Calculated properties

At the rSCAN level, WTaSe₄ (space group No. 164) (remark: doubtful: it includes the strain energy of another functional's geometry) shows a ΔE_f of -0.76 eV atom⁻¹.